## hydroxylated (101) face of α-cristobalite (SiO2) bearing 4.9 Q³ silanols per nm², etch step (*O)2Si(OH)2 + HF(g) → (*O)SiF(OH)2 + *OH (HF breaking the Si-O back bond; once the site has reacted with 1 H2O), computational cell spanning 1.63 nm² in the surface plane
HSE06-D3(BJ)//r2SCAN+rVV10 results
calculated energy gap Eg of the thin slab with its surface states prior to the reaction: 7.73 eV
pre-reaction highest occupied energy level of the slab with respect to vacuum: -9.36 eV
lowest unoccupied orbital energy of the initial slab on the absolute vacuum scale: -1.63 eV
calculated Eg of the thin slab at the TS, surface states included: 7.64 eV
calculated thin-slab energy gap with the products still on the surface, taking surface states into account: 7.48 eV

## Si3N4 (amorphous, surface NH2: 4.3 nm⁻², surface NH: 4.3 nm⁻²), etch step (*N)3SiF + HF(g) → (*N)2SiF2 + *NH (HF breaking the Si-N back bond), reacting Si: initial d(Si-F) = 1.61 Å, d(Si-N) = 1.74, 1.74, 1.75 Å, 1.75 Å bond broken, 1.16 nm² supercell
HSE06-D3(BJ)//r2SCAN+rVV10 results
remark: its edge-sharing tetrahedra may be unusually reactive; one patch of a glass that a learned potential made; one site of one small amorphous model; the surface is metastable, as it has a lower form
calculated thin-slab energy gap with the products still on the surface, taking surface states into account: 4.63 eV

## H-terminated Si(100)-(2×1) (one H per dimer atom), etch step (*O)(*Si)(*SiH)SiH + H2O2(g) → (*Si)(*SiH)SiH(OH) + *OOH (H2O2 breaking the Si-O back bond; O inserted in one of its back bonds), computational cell spanning 1.18 nm² in the surface plane
HSE06-D3(BJ)//r2SCAN+rVV10 results
remark: its k-points omit Γ, so the gap may be too wide
calculated energy gap Eg of the thin slab with its surface states prior to the reaction: 2.29 eV
pre-reaction highest occupied energy level of the slab with respect to vacuum: -5.59 eV
lowest unoccupied orbital energy of the initial slab on the absolute vacuum scale: -3.31 eV
calculated gap between the highest occupied and lowest unoccupied levels of the thin slab, surface states included, after the step and loss of any gaseous product: 2.30 eV
slab HOMO energy vs. vacuum after reaction, with any gas-phase product removed: -5.22 eV
vacuum-aligned lowest unoccupied level of the product slab, free of gaseous products: -2.92 eV